Calculated properties

Within vdW-DF-cx, InGaO2 (Cmmm) is found to have a DOS within ~0.2 eV of EF of 0.112 states/eV per atom. ordered Sn0.375Si0.125Ge0.5 (P-43m) (+1.6% biaxial strain in the (001) plane, other dimensions held) was studied in DFT-PBEsol, where its DOS within ~0.2 eV of EF equals 0.056 states/eV per atom. InAlO3 (Pm-3m) (at 2 GPa) was studied in DFT (LDA), where its DOS within ~0.2 eV of EF equals 0.250 states/eV per atom. Within DFT-PBEsol, CMo2N2Nb (P-6m2) (+1% biaxial strain in the (11-20) plane, other dimensions held) is found to have a DOS within ~0.2 eV of EF of 0.302 states/eV per atom, a strain-induced change in total energy of 5.553 meV atom⁻¹ and a mean in-plane stress (negative in compression) of 8.854 GPa. ZrNb3C4 (zirconium niobium carbide) (R-3m) (+3% biaxial strain in the (0001) plane, other dimensions held) was studied in DFT-PBE, where its DOS within ~0.2 eV of EF equals 0.366 states/eV per atom, its strain-induced change in total energy equals 40.52 meV atom⁻¹ and its mean in-plane stress (negative in compression) equals 17.58 GPa. 1T-Te2Ti (on the lattice of HfTe2) was studied in DFT (LDA), where its DOS within ~0.2 eV of EF equals 0.506 states/eV per atom and its Fermi-surface average of vF equals 3.531 10⁵ m/s. L12 Cu3Pd (+2% biaxial strain in the (001) plane, other dimensions held) was studied in WC+SOC, where its DOS within ~0.2 eV of EF equals 0.388 states/eV per atom and its Fermi-surface average of vF equals 6.712 10⁵ m/s. Ga3Pb intermetallic (Pm-3m) was studied in WC (remark: doubtful), where its DOS within ~0.2 eV of EF equals 0.349 states/eV per atom and its Fermi-surface average of vF equals 12.89 10⁵ m/s. Within DFT-PBE, Cu2AuAg intermetallic (Pmm2) is found to have a DOS within ~0.2 eV of EF of 0.296 states/eV per atom. Within DFT (r2SCAN), a nanosheet of Zr2HfSnTe8 (zirconium hafnium tin telluride) (remark: doubtful) is found to have a DOS within ~0.2 eV of EF of 0.260 states/eV per atom. Within DFT (LDA), D022 Ni3V (+0.5% uniaxial strain along [001]) is found to have a DOS within ~0.2 eV of EF of 0.665 states/eV per atom and a Fermi-surface average of vF of 2.742 10⁵ m/s. Fe5Ni3 (C222) (+1% biaxial strain in the (001) plane) was studied in DFT-PBEsol, where its DOS within ~0.2 eV of EF equals 0.888 states/eV per atom, its spin polarisation of the electronic states near the Fermi level equals -48.06 %, its maximum local spin moment equals 2.567 μ_B, its strain-induced change in total energy equals 2.275 meV atom⁻¹ and its mean in-plane stress (negative in compression) equals 3.715 GPa. TiPdSi2 (titanium palladium silicide) (P21/m) was studied in DFT-PBEsol, where its DOS within ~0.2 eV of EF equals 0.333 states/eV per atom. B2 AlPd (Pm-3m) was studied in DFT (r2SCAN), where its DOS within ~0.2 eV of EF equals 0.299 states/eV per atom, its Fermi-surface average of vF equals 10.42 10⁵ m/s, its G_VRH equals 59.96 GPa, its Young's modulus (Voigt–Reuss–Hill average) equals 161.3 GPa, its elastic stiffness constant C11 equals 214.9 GPa and its elastic stiffness constant C12 equals 152.2 GPa. Within TPSS, Al (I41/amd) is found to have a DOS within ~0.2 eV of EF of 0.483 states/eV per atom and a Fermi-surface average of vF of 14.25 10⁵ m/s. Within DFT-PBE, CuGaSi (P4/nmm) is found to have a DOS within ~0.2 eV of EF of 0.285 states/eV per atom.